DFT results

crystal & space group & system & functional & remark & computed energy band gap [eV] \\
\hline
Cs$_{2}$NaAlBr$_{3}$F$_{3}$ & Fmm2, orthorhombic & - & PBEsol & - & 3.94 \\
NbBrCl & P3m1, trigonal & cell parameters taken from VBrCl & r2SCAN+rVV10 & doubtful: a missing or small moment may come from starting with too little spin, or none & 0.00 \\
rhombohedral BaBiO3 & R-3 & +1.6% uniaxial strain along [0001], other dimensions held & optB88-vdW & doubtful: the gap is so narrow that the bands may be crossed or inverted & 0.09 \\
ordered AlP$_{0.5}$Sb$_{0.5}$ & P3m1, trigonal & -3% [11$\bar{2}$0] uniaxial strain & revPBE0 & - & 1.51 \\
Cs$_{3}$TaS$_{2}$Se$_{2}$ & Fmm2, orthorhombic & (001) in-plane biaxial strain of -2% & HSE06 & - & 3.43 \\
Ga7P2As4Sb & R3m & - & HISS & - & 0.86 \\
calcium metaniobate & C2/m, monoclinic & (001) in-plane biaxial strain of -0.5% & HSE06 & - & 5.38 \\
Cd2STe & Pmn21 & at 0.5 GPa & DD-PBE0 & - & 1.27 \\
PtCo$_{2}$Si$_{2}$ & P4/mbm, tetragonal & - & HSE06 & - & 0.00 \\
ordered GaP$_{0.6}$Sb$_{0.4}$ & R3m, rhombohedral & -0.8% [11$\bar{2}$0] uniaxial strain & LDA & - & 0.00 \\
CoMnO3 & R3 & - & HSE06 & doubtful: the result may owe much to the strain of another method's geometry & 0.00 \\
strontium nitride hydride & P$\bar{3}$m1, trigonal & - & vdW-DF2 & - & 1.69 \\